First-principles data

Calculations on Ru2As3 (space group C2/m) with r²SCAN yield a CIELAB lightness L* of 74, a CIELAB a* of 2, a b* coordinate in CIELAB colour space of 2 and a CIELAB chroma C* of 3.
With r²SCAN, we obtain for Ca2C2I (space group P-1) a worst-axis ρ0λ of 264 ×10⁻¹⁶ Ω m².
Calculations on La3Cu4P4O2 (space group I4/mmm) with r²SCAN yield an imaginary dielectric function ε2 (interband only) at 0.5 eV of 13, an imaginary dielectric function ε2 (interband only) at 0.75 eV of 4.7, an imaginary dielectric function ε2 (interband only) at 1 eV of 5.2, an imaginary dielectric function ε2 (interband only) at 1.25 eV of 8.7, an imaginary dielectric function ε2 (interband only) at 1.5 eV of 5.8 and an imaginary dielectric function ε2 (interband only) at 2 eV of 4.1.
Calculations on cubic yttrium(III) oxide with r²SCAN yield a density-of-states mass of conduction electrons of 0.56 m₀, an effective conduction band density of states (300 K) of 1.1e+19 per cm³, an energy separation between the two lowest conduction bands of 0.47 eV, a mh* of 4.6 m₀, a mh* (DOS) of 13 m₀ and an effective density of states in the valence band at 300 K of 1.1e+21 per cm³.
Calculations on LiCuP3O9 (space group P212121) with r²SCAN yield a nearest-neighbour P–O distance of 1.48 Å, a nearest-neighbour Cu–O distance of 1.95 Å and a nearest-neighbour Li–O distance of 2.07 Å.
Calculations on AgGaSiSe4 (space group I-4) with r2SCAN+rVV10 yield a second-order elastic constant C16 of -0.7 GPa.
With r²SCAN, we obtain for Y2ScAl6 (space group P6/mmm) a reflectivity for light of wavelength 450 nm of 53 %, a reflectivity for light of wavelength 550 nm of 49 %, a reflectivity for light of wavelength 633 nm of 52 % and a reflectivity for light of wavelength 650 nm of 53 %.
Calculations on K3Ni2O4 (space group P21/m) with HSE06 yield a calculated minimum direct energy gap of 2.29 eV.
With r²SCAN, we obtain for SrMnAl11 (space group C2/m) a modulus of rigidity of 43.0 GPa, an elastic modulus of 108 GPa, a negative ratio of transverse to axial strain of 0.25, a D_calc of 3.21 g/cc, a bulk modulus (K) of 70.6 GPa and an elastic anisotropy (universal index) of 0.42.
Calculations on YPd3Al2 (space group P6/mmm) with r²SCAN yield an Y 4d partial density of states at the Fermi level per eV per Y atom of 0.76, a Pd 4d partial density of states at the Fermi level per eV per Pd atom of 0.23 and an Al 3p partial density of states at the Fermi level per eV per Al atom of 0.42.
Calculations on RbErMgCl6 (space group P-31c) with r2SCAN+rVV10 yield an ab-plane effective electron mass of 2.2 m₀ and an electron effective mass along c of 26 m₀.
Calculations on Mg3NiRh2 (space group Cmmm) with r²SCAN yield a net magnetization of 0.0 μ_B/atom.
Calculations on Pd4Ag4Au5 (space group I4/m) with r²SCAN yield a density of states at the Fermi level of 0.29 per eV per atom.
Calculations on Yb3AuO6 (space group P-1) with r²SCAN yield an effective mass of holes at an angle of 11° to [110] of 4.6 m₀, an effective hole mass along a direction 26° from the a axis of 5.0 m₀ and an effective mass of holes at 11° to the ab-plane normal of 14 m₀.
With r²SCAN, we obtain for DyGa3 (space group Pm-3m) a Dy 5d partial density of states at the Fermi level per eV per Dy atom of 0.44, a Ga 4s partial density of states at the Fermi level per eV per Ga atom of 0.12 and a Ga 4p partial density of states at the Fermi level per eV per Ga atom of 0.27.
Calculations on K2MgNpSe4 (space group P2/m) with r2SCAN+rVV10 yield a m*h,b of 0.68 m₀.
Calculations on PuHCl3 (space group P-1) with HSE06 yield a calculated electronic band gap of 3.2 eV.
Calculations on Cu2NiF6 (space group C2/m) with r2SCAN+U yield an effective density of states in the valence band at 300 K of 9.4e+19 per cm³, an energy separation to the next valence band of the same spin of 0.25 eV and a magnitude of the VBM offset between spin channels of 0.96 eV.
With r²SCAN, we obtain for InTi4N3 (space group P63/mmc) a reflectivity for light of wavelength 450 nm of 53 %, a reflectivity for light of wavelength 550 nm of 63 %, a reflectivity for light of wavelength 633 nm of 65 % and a reflectivity for light of wavelength 650 nm of 64 %.
With r2SCAN+rVV10, we obtain for Tl2SiTe3 (space group P-1) a calculated electronic band gap of 0.9 eV.
Calculations on ZrCo8Zn3 (space group P3m1) with r²SCAN yield a ħω_p of 3.80 eV, an rms band velocity at the Fermi level of 2.92 ×10⁵ m/s, a resistivity–mean free path product (ρλ) of 12.1 ×10⁻¹⁶ Ω m², a lowest Drude plasma frequency of 3.78 eV, a Drude plasma energy (maximum over directions) of 3.86 eV and a ρλ along the most favorable axis of 11.3 ×10⁻¹⁶ Ω m².
With r²SCAN, we obtain for Hf3Co2Si3 (space group Cmcm) a m(Co) of 0.67 μB.
Calculations on MgNi15Ge4 (space group P4/mmm) with r²SCAN yield a 3d orbital population per Ni atom (occupied states) of 8.9, a DOS-weighted average of E − EF over occupied Ni 3d states of -2.00 eV, a 4s orbital population per Ge atom (occupied states) of 1.5, a DOS-weighted average of E − EF over occupied Ge 4s states of -9.78 eV, a 4p orbital population per Ge atom (occupied states) of 3.1 and a DOS-weighted average of E − EF over occupied Ge 4p states of -4.97 eV.
With r²SCAN, we obtain for Pd9Bi2Sb (space group P4/mmm) an average volume of palladium atoms by Bader partitioning of 16.4 Å3, an average volume of bismuth atoms by Bader partitioning of 19.0 Å3 and an average volume of antimony atoms by Bader partitioning of 17.3 Å3.